DFT results

RuTi4 [I4/m] by DFT-LDA => density of states within about 0.2 eV of the Fermi level 1.372 states/eV per atom
C4V3Zr [Pm-3m] by r2SCAN meta-GGA => formation energy -0.52 eV/atom
AsIn4P3 [Pm-3m], uniaxially strained by +1% along [110] by DFT-LDA => density of states within about 0.2 eV of the Fermi level 0.588 states/eV per atom
MgLaSn [P4/nmm] by DFT (PBEsol) => formation energy -0.61 eV/atom
Si7Sn [R3m], biaxially strained by -3% in the (0001) plane by DFT (PBEsol) => volume 20.6 Å³/atom
Ag3La4Zn [P4/mmm], under 8 GPa pressure by r2SCAN meta-GGA => density of states within about 0.2 eV of the Fermi level 0.947 states/eV per atom
Cl6MgRbSb [P312] by r2SCAN meta-GGA => lowest optical phonon at the zone centre (negative if imaginary) 27.71 cm⁻¹, mean electronic relative permittivity 2.869, long-wavelength refractive index (mean over directions) 1.694, birefringence (extraordinary less ordinary index) -0.151
GaLiSSe [I2_12_12_1] by DFT (PBEsol) => volume 21.3 Å³/atom
Fe4HfMg [F-43m] by HSE06 hybrid DFT => calculated band gap 0.00 eV
HfPtReSe6 [P3m1], constrained to the HfZrPtSe6 lattice by DFT (PBEsol) => density of states within about 0.2 eV of the Fermi level 0.361 states/eV per atom, spin polarisation near the Fermi level 53.55 %, largest spin moment on one atom 1.028 μB
F6NiZr [Fm-3m], biaxially strained by +0.75% in the (001) plane by PET-OMat-S (machine-learned potential) => volume 16.7 Å³/atom
AuBrClCs4I [P2/m] by DFT (PBEsol) => bulk modulus 12 GPa